formula & space group & system & method & result \\
\hline
orthorhombic Ca2IrO4 & Cmce & - & DFT (LDA) & energy of formation -2.6 eV/atom \\
tetragonal Zr2TiSiO8 & I-4m2 & (001) in-plane biaxial strain of +2% & DFT-PBE & volume 12 Å³/atom \\
CdIn & Pm-3m & - & DFT-PBE & volume 26 Å³/atom \\
monoclinic Zn2GeSiN4 & Pc & - & PET-OMat-S (machine-learned potential) & energy of formation -0.5 eV/atom \\